Calculated properties

Task: estimate the DFT-r2SCAN result for Ga2Ge2O7 in P21/c.
Answer: calculated Eg 3.25 eV

Task: estimate the r2SCAN+U with 1 eV on Co result for the (11-20) surface of Ca4CoO6 in R-3c (on: anion, u: Co 1).
Answer: adsorption energy of atomic hydrogen on a surface anion -1.67 eV

Q: What does DFT-r2SCAN give for the (10-10) surface of Zr5Sn3C in P63/mcm?
A: The surface formation energy is 1.43 J/m2.

Task: estimate the r2SCANh result for HfNiGe in Pnma.
Answer: density 11.38 g/cm³ and formation energy with respect to competing phases 49 meV atom⁻¹

Q: What does DFT-r2SCAN give for the (103) surface of LuFe2Si2 in I4/mmm?
A: The surface formation energy is 1.71 J/m2.

Q: What does DFT-r2SCAN give for LaYNi10 in Pmmm?
A: The V/N is 13.6 A^3/atom.

Q: What does the study of doping limits (r2SCAN+rVV10, against HSE06's band edges) give for Ca3As4 in Fdd2?
A: The n-type pinning energy below the CBM is -0.36 eV, the p-type pinning energy relative to the VBM is -0.35 eV and the larger of the n-type and p-type doping limits is -0.35 eV.

Q: What does DFT-r2SCAN give for a (0001)-oriented surface of LaScPt2Ge2 in P-3m1?
A: The surface formation energy is 1.38 J/m2.

Q: What does DFT-r2SCAN give for ThB2O5 in C2/c?
A: The enthalpy of formation is -3.18 eV/atom.

Q: What does DFT-r2SCAN give for a (112)-oriented surface of LaAu4In2 in I4/mmm?
A: The E_vac − EF is 4.05 eV.

Task: estimate the r2SCAN+rVV10 result for CsLi2BS3 in Pnma.
Answer: calculated Eg 3.47 eV

Task: estimate the r2SCAN+rVV10 result for Pt3Te8 in R-3.
Answer: enthalpy of formation -0.27 eV/atom

Task: estimate the SCAN result for bixbyite Lu2O3.
Answer: enthalpy of formation -3.84 eV/atom
Measurements on it find a formation enthalpy of -1879 kJ/mol.

Task: estimate the r2SCANh result for rutile TiO2 in P42/mnm.
Answer: calculated minimum direct energy gap 3.10 eV, density 4.29 g/cm³ and formation energy with respect to competing phases 15 meV atom⁻¹
As measured, it has a smallest direct gap of 3.2 eV (rutile) and a density of 4.25 g/cm³ (rutile, synthetic).

Q: What does DFT-r2SCAN give for Zr2Se in Pnnm?
A: The density is 7.14 g/cm³, the formation energy with respect to competing phases is -14 meV atom⁻¹, the cohesive energy of the solid is 5.69 eV/atom and the D(EF) is 0.60 per eV per atom.

Q: What does r2SCAN+rVV10 give for Sc3BiO in Pm-3m?
A: The density is 6.65 g/cm³, the formation energy with respect to competing phases is 241 meV atom⁻¹, the cohesive energy of the solid is 5.07 eV/atom and the D(EF) is 1.04 per eV per atom.

Q: What does DFT-r2SCAN give for a (113)-oriented surface of La2Pt3GaSi4 in P-4m2?
A: The surface formation energy is 1.37 J/m2.

Q: What does DFT-r2SCAN give for Pt15Sc16RhO56 in R-3m (remark: the magnetic order is undecided)?
A: The net magnetic moment μ is 0.01 μB per atom.

Q: What does r2SCAN+U give for Li2V2Si2O9 in Pbcn (remark: the magnetic order is undecided)?
A: The net magnetic moment μ is 0.13 μB per atom.

Q: What does DFT-r2SCAN give for SrAg2Si2 in I4/mmm?
A: The density is 5.91 g/cm³, the formation energy with respect to competing phases is 9 meV atom⁻¹, the cohesive energy of the solid is 3.68 eV/atom and the D(EF) is 0.28 per eV per atom.
Measurements on it find a density of 5.94 g/cm³ (ThCr2Si2 type, X-ray density, X-ray diffraction).

Task: estimate the r2SCAN+U+rVV10 result for Zn2Mo3O8 in P63mc.
Answer: bulk modulus B 197 GPa

Q: What does r2SCAN+rVV10 give for Hg2Nb2O7 in Fd-3m?
A: The V/N is 13.0 A^3/atom.

Task: estimate the DFT-r2SCAN result for In2V2O7 in C2/m.
Answer: enthalpy of formation -2.27 eV/atom

Task: estimate the DFT-r2SCAN result for Mg2GaPN4 in Pmn21.
Answer: density 3.88 g/cm³, formation energy with respect to competing phases 34 meV atom⁻¹ and cohesive energy of the solid 4.57 eV/atom